First-principles data

* C9H7N3OTe (P-1): rVV10 harmonic mean of the directional hole effective masses 1.875 m0, G_VRH 4.51 GPa, polycrystalline Young's modulus (Hill) 12.26 GPa, Poisson's ratio νH in the Hill approximation 0.358